Simulation summary

formula; case; method; remark; result
gaseous H2O; name: water; r2SCAN-D4//ωB97X-D3(BJ); this method's mean absolute error is over its lab check's limit; vertical ionization energy 12.54 eV
gaseous Zr(SMe)4; name: tetrakis(methanethiolato)zirconium; B2GP-PLYP-D3(BJ)//ωB97X-D3(BJ); not checked against measurements; "vertical ionization energy 8.62 eV; adiabatic ionization energy 8.04 eV; vertical electron affinity 0.60 eV; adiabatic electron affinity 1.14 eV; anion vertical detachment energy 1.38 eV"
gaseous Te(OEt)2; name: diethoxotellurium; CCSD(T)//ωB97X-D3(BJ); not checked against measurements; "vertical ionization energy 8.12 eV; adiabatic ionization energy 7.79 eV; adiabatic electron affinity 1.12 eV; anion vertical detachment energy 2.78 eV"
gaseous SiO(OH); name: hydroxooxosilicon; CCSD(T)//ωB97X-D3(BJ); not checked against measurements; "vertical ionization energy 10.07 eV; adiabatic ionization energy 9.09 eV; vertical electron affinity 2.24 eV; adiabatic electron affinity 2.60 eV; anion vertical detachment energy 2.96 eV"
gaseous Te(OH)2; name: dihydroxotellurium; B2GP-PLYP-D3(BJ)//ωB97X-D3(BJ); not checked against measurements; "vertical ionization energy 8.56 eV; adiabatic ionization energy 8.31 eV; adiabatic electron affinity 1.02 eV; anion vertical detachment energy 2.54 eV"
gaseous PO2(OH); name: hydroxodioxophosphorus; r2SCAN-D4//ωB97X-D3(BJ); not checked against measurements; "vertical ionization energy 12.04 eV; adiabatic ionization energy 11.68 eV; vertical electron affinity 0.39 eV; adiabatic electron affinity 1.45 eV; anion vertical detachment energy 2.64 eV"
gaseous Fe(C4H6)(CO)2; name: (butadiene)dicarbonyliron; PBE0-D3(BJ)//ωB97X-D3(BJ); "not checked against measurements; a ground state's spin is unsure"; "vertical ionization energy 7.52 eV; adiabatic ionization energy 6.82 eV; vertical electron affinity 1.14 eV; adiabatic electron affinity 1.63 eV"
gaseous InBr2I; name: dibromoiodoindium; B2GP-PLYP-D3(BJ)//ωB97X-D3(BJ); not checked against measurements; "vertical ionization energy 9.98 eV; adiabatic ionization energy 9.65 eV; adiabatic electron affinity 2.40 eV"
gaseous Ta(SiMe3)F4; name: tetrafluoro(trimethylsilyl)tantalum; r2SCAN-D4//ωB97X-D3(BJ); not checked against measurements; "vertical ionization energy 9.20 eV; adiabatic ionization energy (the cation is rearranged) 7.61 eV; vertical electron affinity 0.49 eV; adiabatic electron affinity 1.10 eV; anion vertical detachment energy 1.88 eV"
gaseous V(CF3)Cl3; name: trichloro(trifluoromethyl)vanadium; B2GP-PLYP-D3(BJ)//ωB97X-D3(BJ); not checked against measurements; "vertical ionization energy 8.87 eV; adiabatic ionization energy 8.74 eV; vertical electron affinity 3.33 eV; adiabatic electron affinity 3.88 eV; anion vertical detachment energy 4.36 eV"
gaseous SnH2(OH); name: dihydrido(hydroxo)tin; B2GP-PLYP-D3(BJ)//ωB97X-D3(BJ); not checked against measurements; "vertical ionization energy 8.36 eV; adiabatic ionization energy 7.44 eV; vertical electron affinity 1.36 eV; adiabatic electron affinity 2.04 eV; anion vertical detachment energy 2.66 eV"
gaseous ScBr; name: scandium monobromide; B2GP-PLYP-D3(BJ)//ωB97X-D3(BJ); "not checked against measurements; a ground state's spin is unsure"; "vertical ionization energy 6.50 eV; adiabatic ionization energy 6.46 eV; vertical electron affinity 1.14 eV; adiabatic electron affinity 1.21 eV"
gaseous InH(NMe3); name: hydrido(trimethylamine)indium; B2GP-PLYP-D3(BJ)//ωB97X-D3(BJ); not checked against measurements; "vertical ionization energy 6.87 eV; adiabatic ionization energy 6.65 eV"
gaseous Pt(OAc)2; name: bis(acetato)platinum; r2SCAN-D4//ωB97X-D3(BJ); not checked against measurements; "vertical ionization energy 8.54 eV; adiabatic ionization energy 8.38 eV; adiabatic electron affinity 1.27 eV; anion vertical detachment energy 3.16 eV"
gaseous Hacnac; name: 4-methylamino-3-penten-2-one; CCSD(T)//ωB97X-D3(BJ); -; "vertical ionization energy 7.86 eV; adiabatic ionization energy 7.63 eV"
gaseous AlH(OSiMe3); name: hydrido(trimethylsiloxo)aluminium; r2SCAN-D4//ωB97X-D3(BJ); not checked against measurements; "vertical ionization energy 7.65 eV; adiabatic ionization energy (the cation is rearranged) 6.49 eV; vertical electron affinity 0.64 eV; adiabatic electron affinity 1.04 eV; anion vertical detachment energy 1.49 eV"
gaseous GaMe(nPr); name: methyl(propyl)gallium; PBE0-D3(BJ)//ωB97X-D3(BJ); not checked against measurements; "vertical ionization energy 6.78 eV; adiabatic ionization energy 5.72 eV; vertical electron affinity 0.47 eV; adiabatic electron affinity 0.94 eV; anion vertical detachment energy 1.21 eV"
gaseous PF3; name: phosphorus trifluoride; CCSD(T)//ωB97X-D3(BJ); -; vertical ionization energy 12.26 eV
gaseous SnF(NH2); name: amidofluorotin; CCSD(T)//ωB97X-D3(BJ); not checked against measurements; "vertical ionization energy 9.89 eV; adiabatic ionization energy 9.12 eV; vertical electron affinity 0.24 eV; adiabatic electron affinity 0.55 eV; anion vertical detachment energy 1.09 eV"
gaseous TaOBr2; name: dibromooxotantalum; ωB97M-V//ωB97X-D3(BJ); not checked against measurements; "vertical ionization energy 8.98 eV; adiabatic ionization energy 8.56 eV; vertical electron affinity 1.93 eV; adiabatic electron affinity 1.99 eV; anion vertical detachment energy 2.10 eV"
gaseous CrBr3; name: chromium tribromide; CCSD(T)//ωB97X-D3(BJ); not checked against measurements; "vertical ionization energy 9.90 eV; vertical electron affinity 3.29 eV; adiabatic electron affinity 3.87 eV; anion vertical detachment energy 4.41 eV"
gaseous Cu(OH)(dmap); name: (1-dimethylamino-2-propoxo)(hydroxo)copper; ωB97M-V//ωB97X-D3(BJ); not checked against measurements; vertical ionization energy 8.53 eV
gaseous Hnacnac; name: N,N'-dimethyl-2,4-pentanediimine (enamine); PBE0-D3(BJ)//ωB97X-D3(BJ); -; "vertical ionization energy 6.95 eV; adiabatic ionization energy 6.77 eV"
gaseous Se(SiMe3); name: (trimethylsilyl)selenium; r2SCAN-D4//ωB97X-D3(BJ); not checked against measurements; "vertical ionization energy 8.53 eV; adiabatic ionization energy 8.39 eV; vertical electron affinity 2.18 eV; adiabatic electron affinity 2.42 eV; anion vertical detachment energy 2.60 eV"
gaseous MoS3; name: molybdenum trisulfide; ωB97M-V//ωB97X-D3(BJ); not checked against measurements; "vertical ionization energy 8.91 eV; vertical electron affinity 3.25 eV; adiabatic electron affinity 3.67 eV; anion vertical detachment energy 4.12 eV"
gaseous In(NMe3); name: (trimethylamine)indium; ωB97M-V//ωB97X-D3(BJ); not checked against measurements; "vertical ionization energy 4.76 eV; adiabatic ionization energy 4.73 eV"
gaseous SbCl5; name: antimony pentachloride; CCSD(T)//ωB97X-D3(BJ); not checked against measurements; "vertical ionization energy 11.55 eV; adiabatic ionization energy 10.44 eV; vertical electron affinity 2.21 eV; adiabatic electron affinity 3.42 eV; anion vertical detachment energy 4.17 eV"
gaseous HfCp2(NH2)2; name: diamidobis(cyclopentadienyl)hafnium; PBE0-D3(BJ)//ωB97X-D3(BJ); not checked against measurements; "vertical ionization energy 7.19 eV; adiabatic ionization energy 6.99 eV"
gaseous AlH(OtBu); name: (tert-butoxo)hydridoaluminium; B2GP-PLYP-D3(BJ)//ωB97X-D3(BJ); not checked against measurements; "vertical ionization energy 7.39 eV; adiabatic ionization energy (the cation is rearranged) 6.60 eV; vertical electron affinity 0.62 eV; adiabatic electron affinity 1.02 eV; anion vertical detachment energy 1.39 eV"
gaseous ZnHMe; name: hydrido(methyl)zinc; CCSD(T)//ωB97X-D3(BJ); not checked against measurements; "vertical ionization energy 10.04 eV; adiabatic ionization energy 9.51 eV"
gaseous Cu(PH3); name: (phosphine)copper; CCSD(T)//ωB97X-D3(BJ); not checked against measurements; "vertical ionization energy 5.87 eV; adiabatic ionization energy 5.79 eV; vertical electron affinity 0.51 eV; adiabatic electron affinity (the anion is in loosely held pieces) 0.94 eV; anion vertical detachment energy (the anion is in loosely held pieces) 1.37 eV"
gaseous BeF2; name: beryllium difluoride; CCSD(T)//ωB97X-D3(BJ); not checked against measurements; "vertical ionization energy 15.62 eV; adiabatic ionization energy 15.22 eV"